DFT results

Task: estimate the r2SCAN+U result for FrNiGaF6 (Imma).
Answer: formation energy -2.8 eV per atom

Q: What does DFT-r2SCAN give for YbGe(PO4)2 (C2/c)?
A: The formation energy is -2.5 eV per atom.

Task: estimate the r2SCAN+rVV10 result for C20H8NiS12 (P-1, #2).
Answer: permittivity at 633 nm (ε1) 5.2 and permittivity at 633 nm (ε2) 0.34

Task: estimate the DFT-r2SCAN result for CaBiO2Br (P21/m, #11).
Answer: nearest neighbours (Bi–O) 2.09 Å, nearest neighbours (Ca–O) 2.30 Å and nearest neighbours (Ca–Br) 3.00 Å

Task: estimate the DFT-r2SCAN result for TiPdAuIn (F-43m, #216).
Answer: colour CIELAB (L*) 73, colour CIELAB (a*) -7, colour CIELAB (b*) -1 and colour CIELAB (C*) 7

Task: estimate the r2SCAN+U result for LaW4O12 (Im-3m).
Answer: field gradient Vzz (La) 0.00 ×10²¹ V/m², field gradient Vzz (W) -9.94 ×10²¹ V/m², field gradient's asymmetry (W) 0.00, field gradient Vzz (O) 3.00 ×10²¹ V/m², field gradient's asymmetry (O) 0.83 and quadrupole coupling size (O) 1.86 MHz

Task: estimate the DFT-r2SCAN result for ZrPd2Zn3 (P4mm, #99).
Answer: unscreened plasma energy of free electrons 5.23 eV, least unscreened plasma energy over polarisations 4.32 eV, lowest plasmon 12.58 eV, plasmonic quality −ε1/ε2 at 633 nm 0.57, sunlight absorbed by an opaque piece 34 % and daylight through a 10 nm film 37 %

Task: estimate the DFT-r2SCAN result for Ba2AmB6O12 (R-3, #148).
Answer: hole mass (in the ab plane) 30 m_e

Q: What does r2SCAN+rVV10 shifted to the HSE06 gap give for Na3LaPu2Te6 (C2/m, #12)?
A: The theoretical onset above band gap is 0.69 eV, the onset of direct absorption at 10 per μm is 3.08 eV, the direct absorption at 589 nm is 0.44 per μm and the efficiency of an ideal solar cell 0.5 μm thick by direct absorption is 12.6 %.

Q: What does DFT-r2SCAN give for CaLaPdGa (F-43m, #216)?
A: The mean Bader basin volume (Ca) is 14.3 Å³, the mean Bader basin volume (La) is 23.6 Å³, the mean Bader basin volume (Pd) is 30.6 Å³ and the mean Bader basin volume (Ga) is 29.4 Å³.

Q: What does DFT-r2SCAN give for Sc2W3O12 (Pbcn)?
A: The electron density of states mass is 2.9 m_e, the effective density of conduction states at 300 K is 1.3e+20 per cm³, the distance to the next conduction band is 0.00 eV, the hole mass is 6.8 m_e, the hole density of states mass is 6.4 m_e and the effective density of valence states at 300 K is 4.1e+20 per cm³.

Q: What does r2SCAN+U+rVV10 give for KMnFe2Br8 (P1)?
A: The formation energy is -1.0 eV per atom.

Task: estimate the DFT-HSE06 result for KHIF (Cm, #8).
Answer: theoretical band gap 5.3 eV

Task: estimate the DFT-r2SCAN result for Ti2CrSi2 (P4/mbm).
Answer: formation energy -0.6 eV per atom

Q: What does DFT-r2SCAN give for SrPt2Au10 (Fmmm, #69)?
A: The mean Bader basin volume (Sr) is 17.7 Å³, the mean Bader basin volume (Pt) is 17.8 Å³ and the mean Bader basin volume (Au) is 19.4 Å³.

Q: What does DFT-r2SCAN give for Ti2FeNiBi2 (I-42d, #122)?
A: The formation energy is -0.2 eV per atom.